Simulation summary

amorphous In2O3, O atom (bonded to 4 In; 3.41 Å from the defect) at an O vacancy (charge +2; the missing O was bonded to 3 In; nearest metals In at 2.2 Å, In at 2.4 Å, In at 2.6 Å, In at 3.0 Å and In at 3.4 Å) | HSE06 on r2SCAN geometries (remark: such values missed their lab check; a learned potential made the glass) | electric quadrupole coupling constant C_Q of the O-17 nucleus: -2.56 MHz
amorphous ternary oxide containing gallium and zinc in a mole ratio of 5 to 1, O atom (bonded to 3 Ga; 3.73 Å from the defect) at interstitial H (charge -1; as a hydroxyl; nearest metals Zn at 2.2 Å, Ga at 2.6 Å, Ga at 2.7 Å, Ga at 2.8 Å and Ga at 2.9 Å) | LAK on r2SCAN geometries (remark: such values missed their lab check; a learned potential made the glass; metals trap two of the electrons; includes a lasting rearrangement of the glass) | electric quadrupole coupling constant C_Q of the O-17 nucleus: 5.73 MHz